Calculated properties

monoclinic zinc beryllium selenide (ZnBeSe2) in Cm by r²SCAN (remark: signs depend on the cell's orientation) -> electro-optic tensor element r51 -0.49 pm/V, electro-optic tensor element r21 0.38 pm/V, electro-optic tensor element r62 0.36 pm/V, electro-optic tensor element r13 -0.33 pm/V
monoclinic BaGe2O7Zr in C2 by r²SCAN (remark: signs depend on the cell's orientation) -> electro-optic tensor element r43 -2.30 pm/V, electro-optic tensor element r32 -2.29 pm/V, electro-optic tensor element r41 1.67 pm/V, electro-optic tensor element r12 -1.01 pm/V, electro-optic tensor element r52 0.88 pm/V, electro-optic tensor element r22 0.38 pm/V